Crystal & Functional & Amount of drive-in [nm] & Sheet resistivity [Ω/sq] & Inverse slope of the doping profile at the junction [nm/decade] & Active surface doping concentration [10¹⁹ cm⁻³] \\
\hline
45 nm of Si with 1×10²¹ cm⁻³ P on 2×10¹⁷ cm⁻³ B, after 80 s at 950 °C with 2 times the interstitials & VASP (r2SCAN) with the Fermi model & 75.1 & 102 & 3.58 & 12.3 \\